Computed values

TM gives Pb$_2$SnSiO$_8$ in Immm an E$_{form}$ of -1.52 eV atom⁻¹.
WC predicts that ordered Ba₀.₅Sr₀.₅FeN₃ in Fm3̄m has a net magnetic moment μ of 0.64 μ_B/atom.
WC gives PbTlTeBr in R3m an electron effective mass m* of 0.23 m0.
PBEsol predicts that In$_2$NaCl$_3$ in Immm has an electron effective mass m* of 0.41 m0.
r2SCAN+rVV10 gives Sc$_2$Bi$_2$STe$_5$ in R3m an electron effective mass m* of 0.59 m0.
HSE06 gives Al3NP2 in P-4m2 (+3% uniaxial strain along [001], other dimensions held) a calculated energy band gap of 1.02 eV.
r2SCAN gives InYFr$_2$I$_6$ in Fm-3m a calculated energy band gap of 2.73 eV.
LDA gives Sn$_3$TeSe$_5$ in R3 (-0.75% biaxial strain in the (0001) plane) a strain energy E$_s$ of 0.973 meV/atom and a ⟨σ$_∥$⟩ (tension positive) of -0.799 GPa.
r2SCAN predicts that PbTe$_2$ in I4/mcm has a mean density of states in a window of roughly ±0.2 eV centred on E$_F$ of 0.059 states/eV per atom.
r2SCAN gives In$_4$AuNiCa$_2$ in Amm2 a mean density of states in a window of roughly ±0.4 eV centred on E$_F$ of 0.384 states/eV per atom, a maximum phonon frequency at Γ (simulation cell) of 190.5 cm^-1 and an energy of mixing ΔE$_{mix}$ (reference states: CaNiIn$_2$ and CaAuIn$_2$, both in space group Cmcm) of 6.141 meV/atom.
HSE06 predicts that LiFeBa$_2$ in R3m (remark: not the ground state) has a net magnetic moment μ of 0.75 μ_B/atom.
PBEsol predicts that In$_2$YCsI$_4$Br$_2$ in P1 (+2% uniaxial strain along [001], other dimensions held) has a calculated energy band gap of 2.29 eV.
r2SCAN+rVV10 predicts that Cu$_2$PbSrO$_2$S$_2$ in P3m1 has an E$_{form}$ of -1.16 eV atom⁻¹.
PBEsol predicts that ZnLa$_2$Ca in P4/mmm has a mean density of states in a window of roughly ±0.2 eV centred on E$_F$ of 1.132 states/eV per atom, a Hill-averaged shear modulus G$_H$ of 16.33 GPa, a Hill-averaged Young's modulus of 40.88 GPa, an elastic tensor component C$_{11}$ of 52.23 GPa, an elastic tensor component C$_{12}$ of 27.47 GPa and an elastic tensor component C$_{13}$ of 20.90 GPa.
MS1 gives Al$_2$GaInP$_4$ in Pmm2 a V/N of 21.8 Å3/atom.
r2SCAN gives ordered AlAs$_{0.8}$Sb$_{0.2}$ in Imm2 a calculated E$_g$ (direct) of 1.239 eV.
HISS+SOC predicts that WV in Fd-3m has a V/N of 14.4 Å3/atom.
PBEsol predicts that Zn$_5$Cu in R32 has a V/N of 13.2 Å3/atom.
PET-OMat-S (machine-learned potential) predicts that ordered In$_{0.6}$Al$_{0.4}$P in I-4m2 has a bulk modulus B of 68 GPa.
PBEsol gives Al$_3$Ba$_2$Si in P-6m2 (on the lattice of Ba2Ga3Si) a mean density of states in a window of roughly ±0.2 eV centred on E$_F$ of 0.796 states/eV per atom, a ħω_p (directional average) of 3.238 eV, an intraband plasma energy for polarisation parallel to the basal plane of 3.796 eV, a c-axis Drude plasma frequency of 1.623 eV, a ρ$_{0λ}$ averaged over transport directions of 20.27 10⁻¹⁶ Ω m² and a basal-plane resistivity scaling figure of merit (ρ$_{0λ}$) of 14.79 10⁻¹⁶ Ω m².
PBEsol predicts that RbYO$_2$ in R-3m has a calculated E$_g$ (direct) of 0.982 eV.
HSE06 gives HgSbO2I in P21/m (remark: doubtful: it relaxed to a cell whose proportions differ from the given one's by over 8%) a lowest zone-center optical phonon frequency (negative if imaginary) of 20.68 cm^-1.
mBEEF gives Ge$_3$S$_2$SeTe$_3$ in R3 (on the lattice of Hf3S2SeTe3) a calculated energy band gap of 0.00 eV.
SCAN predicts that Ag$_4$NaBr$_5$ in I4/mmm (+1.6% biaxial strain in the (001) plane) has a calculated E$_g$ (direct) of 2.584 eV.
PBEsol predicts that In$_2$AgCuSe$_2$Te$_2$ in P1 (+0.75% shear strain between [010] and [100]) has a lowest zone-center optical phonon frequency (negative if imaginary) of 40.10 cm^-1.
LDA predicts that c-boron nitride (+1% biaxial strain in the (111) plane, other dimensions held) has a calculated energy band gap of 4.39 eV. Experimentally, unstrained BN (cubic, F-43m) has a band gap of 6.4 eV.
r2SCAN+rVV10 predicts that Al$_2$In$_3$P$_4$As in Imm2 has a calculated E$_g$ (direct) of 1.606 eV.
r2SCAN predicts that W6GeSi in Pm-3 has a density of 16.60 g/cm^3, a nearest-neighbor distance averaged over all atoms of 2.532 Å, a lattice parameter a of 4.938 Å and a mean distance d$_{avg}$ of the 12 nearest atoms from the Ge site of 2.763 Å.
HISS predicts that Zn$_3$AuPt$_2$ in P4/mmm (at 3 GPa) (remark: without LO-TO splitting) has a highest optical phonon frequency at Γ of 222 cm^-1.
PBEsol predicts that Sc2GaSi2 in P4/mbm has a lowest zone-center optical phonon frequency (negative if imaginary) of 89.99 cm^-1, a phonon-limited basal-plane resistivity at 300 K of 25.99 μΩ cm, a phonon resistivity ρ$_{ph}$ parallel to c at T = 300 K of 26.69 μΩ cm, an electron-phonon mass enhancement parameter λ of 0.281 and a mean free path of electrons at 300 K of 8.204 nm.
PET-MAD-S 1.6 (machine-learned potential) predicts that ordered Ti$_2$Ga$_{0.5}$In$_{0.5}$ in P-6m2 has a lowest zone-center optical phonon frequency (negative if imaginary) of 55.40 cm^-1.
HSE06 predicts that GaAl4P2As3 in I-4m2 has a calculated energy band gap of 2.15 eV.